r2SCAN+SOC predicts that Sn_In in Pd₈In₂Bi (Cmmm, no. 65) (substituted fraction x = 1/6) (remark: doubtful: it includes the strain energy of another functional's geometry) has a substitution energy E_sub of -0.03 eV.
r2SCAN predicts that Na substituting for Ti (7-fold site) in Ti3B4 (C2/m) (1 in 15) has a substitution energy E_sub of 5.00 eV.
HSE06 gives Sn_Bi in Ga₄As₃Bi (P4̄3m, no. 215) (substituted fraction x = 1/4) (remark: doubtful: it includes the strain energy of another functional's geometry) a substitution energy E_sub of 0.73 eV.
r2SCAN predicts that Se_Te in BeCu₂SiTe₄ (I4̄2m, no. 121) (substituted fraction x = 1/16) has a substitution energy E_sub of -0.41 eV.
rVV10 gives Mn_Fe (site 1 of 2) in iron trichloride (P1, no. 1) (substituted fraction x = 1/8) a substitution energy E_sub of -0.54 eV.
HSE06 predicts that Al_Ga (4-fold site) in YRh₂Ga₂ (Cmme, no. 67) (substituted fraction x = 1/12) has a substitution energy E_sub of -0.31 eV.
PET-MAD-S 1.6 (machine-learned potential) predicts that In_Si in ZrPtSi (Pnma, no. 62) (substituted fraction x = 1/8) has a substitution energy E_sub of 1.84 eV.
r2SCAN gives Au_Mg in Mg₂Y₃Al (P3̄m1, no. 164) (substituted fraction x = 1/12) a substitution energy E_sub of -1.47 eV.
r2SCAN+rVV10 predicts that Hf_Sc in YScPt₂ (Fm3̄m, no. 225) (substituted fraction x = 1/8) has a substitution energy E_sub of 0.56 eV.
r2SCAN-L predicts that S_B (next to 2 B) in W₃RhB₃ (Cmcm, no. 63) (substituted fraction x = 1/18) (remark: doubtful: it includes the strain energy of another functional's geometry) has a substitution energy E_sub of 4.15 eV.
HSE06 gives Lu_Y in YCu₃Al₂ (Cmcm, no. 63) (substituted fraction x = 1/4) a substitution energy E_sub of 0.29 eV.
PBEsol gives Te_Cl in SCOC (I4/mmm, no. 139) (substituted fraction x = 1/10) a substitution energy E_sub of 3.67 eV.
PBEsol predicts that Se_Si in K2NiF4-type calcium orthosilicate (substituted fraction x = 1/5) has a substitution energy E_sub of 8.18 eV.
r2SCAN gives Pt substituting for Au (next to 5 Au, 4 Ca and 1 Sc) in CaScAu4 (P4/mmm) (1 in 16) a substitution energy E_sub of 0.07 eV.
r2SCAN predicts that Al_Si in NpNi₂Si₂ (I4/mmm, no. 139) (substituted fraction x = 1/16) (remark: doubtful: it includes the strain energy of another functional's geometry) has a substitution energy E_sub of 0.20 eV.
MACE-MPA-0 (machine-learned potential) gives Fe_Sc in discandium carbide (P3̄m1, no. 164) (substituted fraction x = 1/18) a substitution energy E_sub of 1.08 eV.
r2SCAN+rVV10 gives I substituting for Br (site 2 of 2) in Te2Br (Pnma) (1 in 16) a substitution energy E_sub of 0.28 eV.
r2SCAN+SOC predicts that Ga substituting for In in Pd2InSb (P-6m2) (1 in 8) (remark: doubtful: it includes the strain energy of another functional's geometry) has a substitution energy E_sub of 0.16 eV.
HSE06 predicts that Al_Ga (site 2 of 3) in La₂Zn₃Ga₄Sn (C222, no. 21) (substituted fraction x = 1/12) has a substitution energy E_sub of 0.17 eV.
PET-OMat-S (machine-learned potential) predicts that Cl substituting for Se in Y4CuSeS2 (P2/m) (1 in 4) has a substitution energy E_sub of 0.57 eV.
LDA gives O substituting for N in CaCo2Si2N (I4/mmm) (1 in 5) (remark: doubtful: it includes the strain energy of another functional's geometry) a substitution energy E_sub of -2.22 eV.
HSE06 predicts that F_C (6-fold site) in Nb₂VCN₂ (P3m1, no. 156) (substituted fraction x = 1/8) has a substitution energy E_sub of -1.14 eV.
r2SCAN predicts that W substituting for Sc (12-fold site) in Sc4O (Pm-3m) (1 in 32) has a substitution energy E_sub of 0.12 eV.
SevenNet-0 (machine-learned potential) predicts that Pd_Ru in Ru₂Al₃ (I4/mmm, no. 139) (substituted fraction x = 1/18) has a substitution energy E_sub of -0.74 eV.
HSE06 predicts that As_Sn in a sheet of TiNiSnS₃ (substituted fraction x = 1/6) (remark: doubtful: it includes the strain energy of another functional's geometry) has a substitution energy E_sub of -0.21 eV.
TPSS gives Hf substituting for Sc in CrB-type ScSi (Cmcm) (1 in 14) (remark: doubtful: it includes the strain energy of another functional's geometry) a substitution energy E_sub of 0.11 eV.
SevenNet-l3i5 (machine-learned potential) gives O_C in Ti₃SiCN (P3̄m1, no. 164) (substituted fraction x = 1/8) a substitution energy E_sub of -2.98 eV.
SevenNet-l3i5 (machine-learned potential) predicts that Si substituting for Ga in TaPt9Ga2 (P4/mmm) (1 in 8) has a substitution energy E_sub of 0.30 eV.
HSE06 predicts that In substituting for Sn (next to 2 Ge and 2 Sn) in Sn3SiGe4 (Pmm2) (1 in 12) has a substitution energy E_sub of 0.16 eV.
SOGGA11 gives Si_Te (next to 6 Sb) in GST-124 (R3m, no. 160) (substituted fraction x = 1/28) (remark: doubtful: it includes the strain energy of another functional's geometry) a substitution energy E_sub of 1.20 eV.
r2SCAN predicts that Sn_Ga (4-fold site) in Ga₂Al₄N₃P₃ (P3m1, no. 156) (substituted fraction x = 1/8) (remark: doubtful) has a substitution energy E_sub of 2.12 eV.
r2SCAN gives In substituting for Sn in Pd5Sn2 (C2/c) (1 in 8) a substitution energy E_sub of 0.00 eV.